{"compound": "PbGe51", "space_group": "#146", "method": "r²SCANh", "E_form [eV/atom]": 0.01}
{"compound": "Al4Ga7AgTi4", "space_group": "#71", "method": "DFT (r2SCAN)", "E_form [eV/atom]": -0.39}
{"compound": "Pd4Mo8CN5", "space_group": "#187", "method": "DFT (r2SCAN)", "E_form [eV/atom]": -0.32}
{"compound": "Cs2CuNbTe4", "space_group": "Fddd", "method": "r²SCANh", "E_form [eV/atom]": -0.88}
{"compound": "Co3MnTi2", "space_group": "#166", "method": "DFT (r2SCAN)", "E_form [eV/atom]": -0.25}
{"compound": "Sc2Te3 (scandium(III) telluride)", "space_group": "#148", "method": "r²SCAN+rVV10", "E_form [eV/atom]": -1.44}
{"compound": "hollandite TiO2", "space_group": "I4/m", "experiment": "TiO2 (rutile, P42/mnm): formation enthalpy -225 kcal/mol, or -3.252 eV/atom (298 K)", "method": "hybrid DFT (HSE06)", "E_form [eV/atom]": -3.15}
{"compound": "Nb3I7", "space_group": "#64", "method": "r²SCAN+rVV10", "E_form [eV/atom]": -0.62}
{"compound": "Zn4Mg2TlLiS8", "space_group": "#81", "method": "r²SCAN+rVV10", "E_form [eV/atom]": -1.07}
{"compound": "GdY7Si8O28", "space_group": "P2", "method": "DFT (r2SCAN)", "E_form [eV/atom]": -3.50}
{"compound": "Ni6SnSb", "space_group": "P-6m2", "method": "DFT (r2SCAN)", "E_form [eV/atom]": -0.11}
{"compound": "CuLiO2", "space_group": "#63", "method": "r²SCAN+U", "E_form [eV/atom]": -1.24}
{"compound": "ordered In1.5Al0.5O3", "space_group": "#146", "method": "hybrid DFT (HSE06)", "E_form [eV/atom]": -1.95}
{"compound": "KAs", "space_group": "#19", "experiment": "formation enthalpy -102.9 kJ/mol (298 K)", "method": "r²SCAN+rVV10", "E_form [eV/atom]": -0.59}
{"compound": "Zn8CuCa7O16", "space_group": "#31", "method": "r²SCANh", "E_form [eV/atom]": -2.22}
{"compound": "Co2GeAs5", "space_group": "P1", "system": "no spin", "method": "DFT (r2SCAN)", "E_form [eV/atom]": -0.18}
{"compound": "Cs6Ag3BiTa2Te12", "space_group": "C2/c", "method": "r²SCAN+rVV10", "E_form [eV/atom]": -0.71}
{"compound": "Ti7N8", "space_group": "#42", "method": "DFT (r2SCAN)", "E_form [eV/atom]": -1.80}
{"compound": "Mo3NaB8", "space_group": "#12", "method": "DFT (r2SCAN)", "E_form [eV/atom]": -0.25}
{"compound": "InAc5As4", "space_group": "#63", "method": "r²SCAN+rVV10", "E_form [eV/atom]": -1.53}
{"compound": "SiO2 (silica)", "space_group": "#12", "experiment": "SiO2 (α): formation enthalpy -910.7 kJ/mol (single crystal, 298.15 K, calorimetry)", "method": "r²SCAN+rVV10", "E_form [eV/atom]": -3.02}
{"compound": "V2Zn4O9", "space_group": "#4", "method": "hybrid DFT (HSE06)", "E_form [eV/atom]": -1.96}
{"compound": "inverse spinel magnesium orthostannate", "space_group": "#74", "method": "hybrid DFT (HSE06)", "E_form [eV/atom]": -2.33}
{"compound": "Nb20Co3Pt6Si", "space_group": "Pm", "method": "DFT (r2SCAN)", "E_form [eV/atom]": -0.40}
{"compound": "W8Ta3N18", "space_group": "#38", "method": "DFT-PBEsol", "E_form [eV/atom]": -0.71}
{"compound": "ThTaMoO6", "space_group": "P21/c", "method": "r²SCAN+rVV10", "E_form [eV/atom]": -3.13}
{"compound": "CaAl2O4", "space_group": "P21/c", "experiment": "formation enthalpy -556.18 kcal/mol (298 K)", "method": "DFT (r2SCAN)", "E_form [eV/atom]": -3.32}
{"compound": "GaPtTi", "space_group": "#194", "method": "DFT (r2SCAN)", "E_form [eV/atom]": -0.89}
{"compound": "WNd3Tl3O12", "space_group": "#146", "method": "DFT (r2SCAN)", "E_form [eV/atom]": -2.30}
{"compound": "Ca3SnO", "space_group": "P63/mmc", "method": "hybrid DFT (HSE06)", "E_form [eV/atom]": -1.64}
{"compound": "Zn15Mg16BaTe32", "space_group": "#5", "method": "HSEsol", "E_form [eV/atom]": -0.80}
{"compound": "NbCa2O4", "space_group": "#61", "method": "DFT (r2SCAN)", "E_form [eV/atom]": -3.06}